Calculated properties

r2SCAN + one-dimensional multiphonon theory with HSE06 coupling run on monoclinic ZrO2 (P21/c), Be on Zr's site, net spin 1 μB at charge -1 and 0 μB at charge -2 (remark: it has rearranged away from the named sites; one charge is never the lowest (negative U); the host also self-traps holes; from an extrapolated curve; near or past the s-wave limit, so it only shows fast capture; such values missed their lab check badly, and real capture can be far faster) finished: direct NMP hole capture cross section, 300 K, charge state -2 = 6.3e-14 cm²
GGA-PBEsol run on cluster of 5 Re atoms on a WS₂ monolayer, lowest-energy structure found, unreacted with the surface (remark: the same calculation in r2SCAN+rVV10 missed its lab check; the intact adatom is only metastable; rests on an intact structure that is metastable against reacting with the surface) finished: single-atom removal energy, referenced to an isolated adatom on the surface = 4.24 eV
r2SCAN+rVV10 run on Cr adatom on Ti(0001) (remark: this method missed its lab check on metal adatoms) finished: ΔE_ads from the free atom (negative = exothermic) = -2.904 eV
TASK on r2SCAN geometries run on cubic SrTiO3 (Pm-3m) with Ge on 12.5% of the Ti sites (2.1×10²¹ cm⁻³), periodic array of neutral dopants, at the undoped r2SCAN lattice, no spin-orbit coupling (remark: not checked against measurements) finished: ΔEV on doping (host-core aligned) = 0.027 eV, Bloch character retained by the valence band edge = 100 %, proportion of the VBM wavefunction residing on Ge = 0.0 %, ΔEC on doping (host-core aligned) = 0.040 eV, unfolded spectral weight of the conduction band minimum = 64 %, CBM weight on Ge = 0.0 %
PBE0-D3(BJ)/SMD//B3LYP-D4 with no outer waters run on aqueous conversion of [Fe(C2H7NO)2(H2O)2]²⁺ (octahedral, quintet, ligand bound by 2 alcohol OH and 2 amine N, protonated at coordinated alcohol O ×2) to [Fe(C2H7NO)2(H2O)3]²⁺ (octahedral, quintet, ligand bound by 1 alcohol OH and 2 amine N, protonated at alcohol O and coordinated alcohol O), balanced by liquid water; ligand, in any protonation state: ethanolamine (remark: not checked against measurements) finished: standard-state Gibbs free energy change (25 °C) = 16.8 kJ mol⁻¹
rev-vdW-DF2 run on CCCHO + O → CCCO + OH reaction with all species adsorbed on Rh(100) (remark: this method missed its lab check) finished: transition-state energy relative to the separately adsorbed reactants = 1.38 eV
HISS run on Ge dangling bond (backed by two Si and one Ge) with B in place of the Ge near the interface of SiO2 on relaxed Si0.5Ge0.5(001), distance from interface 1 into the Si₀.₅Ge₀.₅: 0.9 Å (remark: one site in one model; the same calculation in HSE06 missed its lab check) finished: Et − Ev (0/-1), Si₀.₅Ge₀.₅ = 0.76 eV
r²SCAN run on Be-doped GaAlAs₂ (P-4m2, 1.4×10²¹ cm⁻³, 12.5% of Al sites substituted), long-range-ordered alloy, regularly spaced neutral dopants, constrained to the pristine r2SCAN cell, no SO coupling (remark: the same calculation in HSE06 missed its lab check) finished: optical band gap widening = 0.347 eV, m*h,opt = 0.506 m₀, ħω_p = 1.93 eV
CCSD(T)//ωB97X-D3(BJ) run on gas-phase ion-pair formation e⁻ + MoCpCl(CO) → MoCp(CO)⁺ + Cl⁻ + e⁻ (remark: not checked against measurements; some of this molecule's thresholds have a large triples correction) finished: thermochemical onset at 0 K = 7.44 eV
r²SCAN run on AlAs (aluminum arsenide) (F-43m), shear plane (111), shear direction [11-2], constant isotropic confining pressure 4 GPa, all other stresses relaxed, stress and strain zeroed after pressurization (remark: on a k-mesh that may miss the band edges) finished: calculated Eg at 17.5% strain in shear = 0.67 eV, calculated Eg at 21% strain in shear = 0.45 eV, calculated Eg at 24.5% strain in shear = 0.22 eV, calculated Eg at 28% strain in shear = 0.00 eV, calculated Eg at 31.5% strain in shear = 0.00 eV, calculated Eg at 35% strain in shear = 0.00 eV
RPBE run on missing O atom near the interface of SiO₂ on a relaxed Si₀.₂₅Ge₀.₇₅(001) substrate, 1.4 Å into the amorphous SiO2 from interface 1, total charge 0, reaction: Si-Si + H2 → Si-H + H-Si (remark: one path at one site in one model; not checked against measurements) finished: transition-state energy relative to the isolated neutral site and gas-phase H₂ = 2.80 eV
rev-vdW-DF2 run on the reaction Al(Me-amd)(CH3)* → Al(CH3)* + Me-amd* on Al/Cu-terminated θ-CuAl2(101), Me-amd: N,N'-dimethylacetamidinate (remark: this method puts whole depositions too far uphill) finished: reaction energy with each species adsorbed separately = 0.28 eV
r2SCAN on r2SCAN+rVV10 geometries run on GeSe with an amorphous structure, reaction Ge-Se + HF → Ge-F + H-Se of one molecule with one Ge-Se bond, single typical site: bond length 2.4 Å, Ge under attack with 4 Se neighbors, departing Se with 2 Ge neighbors and a bond angle of 98° (remark: not checked against measurements; a learned potential made the glass) finished: reactant complex energy with respect to the isolated molecule and the empty glass = -0.10 eV
harmonic transition-state theory on r2SCAN+rVV10//rev-vdW-DF2 run on the reaction SiH3N(CH3)2* → SiH2N(CH3)2* + H* on Si-terminated PtSi(011) (axes b < a < c) precovered with 3.8 CH3 per nm², 1.58 nm² cell (remark: the same calculation in rev-vdW-DF2 missed its lab check on clean surfaces' barriers; any barrier to entering the layer is left out; may be too fast, as any rise to the separated fragments isn't counted) finished: common logarithm of the reaction probability per surface collision from the gas phase at 300 °C, layer blocking not included = -0.1
r²SCAN run on AlN (aluminum nitride) (P6₃mc), cleavage along the (11-22) plane, wurtzite phase (remark: this method missed its lab check; may depend on the slab's thickness; leaves out plastic flow and lattice trapping) finished: ideally brittle (Griffith) mode I toughness, minimised over crack front orientation = 1.63 MPa m^0.5, mode I critical stress intensity factor from the Griffith criterion, maximized over crack-front directions = 1.64 MPa m^0.5
HSE06 on r2SCAN geometries run on amorphous indium zinc oxide with an atomic In:Zn ratio of 1:2, O atom (bonded to 1 In and 3 Zn at 1.96 to 2.19 Å), quenched sample no. 6, free of defects (remark: such values missed their lab check; a learned potential made the glass) finished: ¹⁷O quadrupole coupling constant (C_Q) = -2.18 MHz